Calculated properties

With r2SCAN-D4//ωB97X-D3(BJ), we obtain for the reactant complex of the gas-phase reaction Mo(MeCp)(CO)(NO) + SiH3OH → MoH(OSiH3)(MeCp)(CO)(NO) (singlet; second reactant: a molecular model of a lone silanol, in its smallest model; surface modeled: silica) (remark: not checked against measurements) a H(298 K) − ΣH(free reactants, 298 K) of -161.5 kJ mol⁻¹. Calculations on one H2 molecule in Si$_{36}$O$_{75}$H$_{6}$ model of amorphous SiO$_{2}$ with a 1:6 OH-to-Si ratio (lowest-energy solute site in one amorphous cell, centred 3.14 Å from the nearest atom of the solute-free host, minimum solute–host separation r(H–O) = 2.93 Å) with r2SCAN+rVV10 (remark: not checked against measurements; the glass is a bond-switching model) yield a solution energy E$_{sol}$ (gas-phase reference, negative = bound) of -0.13 eV and a ΔZPE of dissolution of 0.05 eV.